{"compound": "HfZrGe2O8", "space_group": "I-4, tetragonal", "system": "-4.5% uniaxial strain along [001]", "method": "MACE-MPA-0 (machine-learned potential)", "average volume per atom [Å³ per atom]": 10.5}
{"compound": "Co3NiSiGe", "space_group": "P3m1", "method": "LDA", "remark": "doubtful: it includes the strain energy of another functional's geometry", "formation energy from the elements [eV atom⁻¹]": -0.40}
{"compound": "Ge5Si", "space_group": "P-3m1, trigonal", "system": "-1% biaxial strain in the (0001) plane", "method": "r²SCAN", "a [angstrom]": 3.924, "unit-cell parameter c [angstrom]": 19.70, "mass per unit volume [g/cm³]": 4.948, "⟨dNN⟩ [angstrom]": 2.412, "minimum distance from Si to its nearest neighbors [angstrom]": 2.402, "longest Si–neighbour distance in the first coordination sphere [angstrom]": 2.408}
{"compound": "GaB5N6", "space_group": "P-62m, hexagonal", "method": "HSE06@PBE", "calculated Eg (direct) [eV]": 5.260}
{"compound": "ScWC2", "space_group": "P63/mmc, hexagonal", "method": "BLYP", "calculated Eg [eV]": 0.00}
{"compound": "HfZrO4", "space_group": "Pmmn", "system": "+6.75% shear strain between [100] and [001]", "method": "GGA-PBEsol", "remark": "doubtful: the differences between the cells may be largely numerical noise or rounding", "electron effective mass m* [m₀]": 0.90}
{"compound": "Cs2SiSe3", "space_group": "C2/m, monoclinic", "method": "PBE+D3(BJ)", "electron effective mass m* [m₀]": 1.20}
{"compound": "ZnSn2GeO4", "space_group": "Cm, monoclinic", "system": "-2.4% biaxial strain in the (100) plane", "method": "GGA-PBE", "a [angstrom]": 5.508, "unit-cell parameter b [angstrom]": 5.328, "unit-cell parameter c [angstrom]": 9.201, "mass per unit volume [g/cm³]": 5.580, "⟨dNN⟩ [angstrom]": 2.047, "minimum distance from Zn to its nearest neighbors [angstrom]": 2.053}